Q: What does DFT-PBE give for YGa₂N₃ [Cm, No. 8]?
A: The cell volume per atom is 14 A^3/atom.

Task: estimate the AM05 result for Co₃Au [Pm3̄m, No. 221].
Answer: bulk modulus 199 GPa